DFT results

Task: estimate the GGA-PBE result for PdCoO2 delafossite (under 6 GPa pressure).
Answer: change in volume -2.824 %

Q: What does GGA-PBE give for Cl1 Ni1 P1 Zn1 in No. 119 (under 3 GPa pressure)?
A: The change in volume is -3.450 %.

Q: What does GGA-PBEsol give for Bi in P4/nmm (at 1 GPa)?
A: The change in volume is -1.940 %.

Task: estimate the r2SCAN+D3(BJ) result for F2 Na5 P1 in No. 123 (under 9 GPa pressure).
Answer: change in volume -22.93 %

Q: What does GGA-PBE give for Al1 Li1 P4 Sn2 in No. 82 (under 6 GPa pressure)?
A: The change in volume is -8.578 %.

Q: What does PBE+D3(BJ) give for 3R-MoSSe in No. 160 (under 4 GPa pressure)?
A: The change in volume is -5.864 %.

Q: What does GGA-PBEsol give for Sr2TiSnO6 in P4/mmm (at 2.5 GPa)?
A: The change in volume is -1.409 %.

Q: What does GGA-PBE give for Cd2 Se2 Sn1 Te1 in No. 156 (under 1.5 GPa pressure)?
A: The change in volume is -2.688 %.

Q: What does GGA-PBEsol give for Nb1 O4 Y1 in No. 115 (under 3 GPa pressure)?
A: The change in volume is -1.619 %.

Q: What does GGA-PBE give for O6 Pt1 Sr2 Te1 in No. 87 (under 4 GPa pressure)?
A: The change in volume is -2.640 %.

Q: What does GGA-PBEsol give for In1 O3 Sc1 in No. 161 (under 9 GPa pressure)?
A: The change in volume is -4.641 %.

Task: estimate the GGA-PBE result for CuPt-type GaAs0.5Sb0.5 (under 1.5 GPa pressure).
Answer: change in volume -2.653 %